First-principles data

| Formula | Space group | Case | Theory | Remark | Defect formation energy [eV] |
|---|---|---|---|---|---|
| SrAu$_{3}$Sn$_{2}$ | No. 2 | neutral missing Sn atom (8-fold site), 24-atom cell, chemical potentials of the pure elements | PBEsol | - | 1.5 |
| CuAl7 | P1 | neutral Cu vacancy, 32-atom cell, Cu-rich | PBEsol | - | 0.9 |
| ZrIrRhIn | No. 119 | neutral missing Rh atom, 32-atom cell, chemical potentials of the pure elements | HSE06 | doubtful: it includes the strain energy of another functional's geometry | 2.3 |
| Hf$_{4}$ZrTiN$_{6}$ | No. 143 | neutral Zr-on-Hf antisite (site 2 of 2), 36-atom cell, chemical potentials of the pure elements | r2SCAN+SOC | doubtful: it includes the strain energy of another functional's geometry | 0.0 |